Computed values

Task: estimate the PET-OMat-S (machine-learned potential) result for a free-standing 2D crystal of In3Al2GaSe4Te2.
Answer: energy of mixing from In3Ga3Se4Te2 and In3Al3Se4Te2 as such sheets 2.794 meV/atom